Computed values

Within r2SCAN meta-GGA, HfAu2 in I4/mmm is found to have a D_calc of 17.27 g/cm3, a formation energy with respect to competing phases of -45 meV atom⁻¹, a cohesion energy of 5.00 eV atom⁻¹ and a Fermi-level density of states of 0.37 per eV per atom.
Within r²SCAN+rVV10, Rb2TeBr2Cl4 in I4/m is found to have a D_calc of 3.59 g/cm3, a formation energy with respect to competing phases of 3 meV atom⁻¹ and a cohesion energy of 2.81 eV atom⁻¹.
Within r2SCAN meta-GGA, Sc2Ni2Sn in P4/mbm, #127 is found to have a D_calc of 6.43 g/cm3, a formation energy with respect to competing phases of 8 meV atom⁻¹, a cohesion energy of 4.72 eV atom⁻¹ and a Fermi-level density of states of 0.69 per eV per atom.
KLiBaH4 in I4mm, #107 was studied in rev-vdW-DF2, where its D_calc equals 2.85 g/cm3 and its formation energy with respect to competing phases equals 41 meV atom⁻¹.